Calculated properties

Mg$_2$ZrO$_4$ (Fd$\bar{3}$m, No. 227) by PBE0 → computed minimum direct band gap 7.023 eV